DFT results

smithsonite (ZnCO3) (R-3c), -3% biaxial strain in the (10-10) plane; DFT (PBE) (remark: doubtful); mean in-plane stress, positive in tension -6.191 GPa
SbIn₂Bi₃ (P-6m2), ε_biax = +3% in the (10-10) plane; DFT (PBE); mean in-plane stress, positive in tension 0.910 GPa
NbVO₅ (Cm), ε_biax = -2.4% in the (001) plane; r2SCAN meta-GGA; mean in-plane stress, positive in tension -7.304 GPa
AuCu₅I₆ (P3m1), ε_biax = -2% in the (11-20) plane; DFT (PBEsol); mean in-plane stress, positive in tension -1.294 GPa
TlTe (I4/mcm), -1% biaxial strain in the (100) plane; DFT (PBE); mean in-plane stress, positive in tension -0.466 GPa
LaScIn₆ (P4/mmm), ε_biax = +2.4% in the (001) plane; DFT (PBEsol); mean in-plane stress, positive in tension 2.490 GPa
CuInGeSe₄ (I-4), ε_biax = +2% in the (001) plane; DFT (PBEsol) (remark: doubtful); mean in-plane stress, positive in tension 0.732 GPa
beta-InGaO₃, +3% (001) biaxial strain, out-of-plane dimension fixed; DFT (PBEsol); mean in-plane stress, positive in tension 8.949 GPa